DFT results

Co(0001) slab carrying a complete H adlayer in the fcc hollows, reaction Ru(EtCp)2 → Ru(EtCp)* + EtCp* (Ru(EtCp)2 = bis(ethylcyclopentadienyl)ruthenium), lateral cell area: 0.84 nm²
functional: r2SCAN+rVV10
remark: an unconfirmed saddle
Bader charge of the reacting Co atom at the transition state: 0.29 e
Bader charge of the reacting Ru atom at the transition state: 0.66 e